Simulation summary

With HSE06 on r2SCAN+rVV10 geometries, we obtain for vacancy-compensated Al-doped Pca2₁ ZrO2, Al on 6.25% of cation sites and vacancies on 1.56% of O sites (in-plane cell vectors of the polar phase's (001) plane scaled by -2% biaxial strain, own orientation of lowest energy, one special quasi-random Zr30Al2O63 cell) (remark: not checked against measurements) a HOMO offset relative to the polar Pca2_1 film, with levels aligned at the anions of -0.10 eV and a ΔE_CBM vs polar Pca21 film (anion alignment) of -0.16 eV.
With HSE06 on r2SCAN+rVV10 geometries, we obtain for polar orthorhombic (Pca21) ZrO2 with Sc on 6.25% of the cation sites and compensating vacancies on 1.56% of the O sites (clamped to the polar phase's (001) plane at +3% biaxial strain, in its own lowest orientation, one quasi-random Zr30Sc2O63 cell) (remark: not checked against measurements) a HOMO offset relative to the polar Pca2_1 film, with levels aligned at the anions of -0.01 eV and a ΔE_CBM vs polar Pca21 film (anion alignment) of 0.04 eV.
With HSE06 on r2SCAN+rVV10 geometries, we obtain for the P21/c monoclinic phase of ZrO2 with Ca dopants at 3.12% of cation sites and charge-neutralizing O vacancies at 1.56% of sites (in-plane cell vectors of the polar phase's (001) plane scaled by -1% biaxial strain, own orientation of lowest energy, one special quasi-random Zr31CaO63 cell) (remark: not checked against measurements) a HOMO offset relative to the polar Pca2_1 film, with levels aligned at the anions of -0.10 eV and a ΔE_CBM vs polar Pca21 film (anion alignment) of 0.11 eV.
Calculations on monoclinic Hf0.5Zr0.5O2 (P21/c) alloyed with Ce at 6.25% of the metal sites (in-plane cell vectors of the polar phase's (111) plane scaled by +3% biaxial strain, own orientation of lowest energy, one special quasi-random Hf15Zr15Ce2O64 cell) with HSE06 on r2SCAN+rVV10 geometries (remark: not checked against measurements) yield a HOMO offset relative to the polar Pca2_1 film, with levels aligned at the anions of -0.15 eV and a ΔE_CBM vs polar Pca21 film (anion alignment) of 0.15 eV.